First-principles data

| compound | case | theory | remark | core-level Hf 4f7/2 binding energy (from the vacuum level of the adsorbate-free surface, calibrated to one measured line) [eV] |
|---|---|---|---|---|
| silanol-terminated SiO2 (α-cristobalite, (101) face) with 4.9 single ≡Si–OH sites per nm² | Hf atom (in Cl3HfOZn; bonded to O and 3 Cl) of the adsorbed product of the step Zn-O-H* + HfCl4 → Zn-O-HfCl3* + HCl (earlier: ZnMe2 binds at O-H and loses Me as CH4, then H2O replaces the grafted group's Me with OH, releasing CH4), coverage 0.61 per nm² | PBEsol ΔSCF on r2SCAN+rVV10 geometries | its lab check passed, but had no case like this; its calibration, in a metal, may not carry over; the product may have lower forms; less sure for a transition metal in a compound | 22.44 |
| amorphous HfO2 with 6.7 OH groups/nm² | surface Hf atom (bonded to 7 O; 2.5 Å below the adsorbate-free surface's top heavy atom) beside reacted HCl (split into Cl (on Hf) and H (on O)), coverage 0.84 per nm² | PBEsol ΔSCF on r2SCAN+rVV10 geometries | its lab check passed, but had no case like this; one small patch, and a learned potential made the glass; its calibration, in a metal, may not carry over; other products may be lower; less sure for a transition metal in a compound | 20.75 |